Calculated properties

r2SCAN+rVV10 gives the etch step (*Ge)GeF3 → *GeF + GeF2(g) (GeF2 leaving) on Ge(111) surface with each topmost Ge atom bonded to one H atom (1.25 nm² surface cell) a Ge-F distance at the transition state (a bond that the reaction forms) of 2.22 Å, a scissile Ge–F bond length in the transition structure of 1.90 angstrom and a TS bond distance of the Ge–Ge bond cleaved in the reaction of 2.72 angstrom.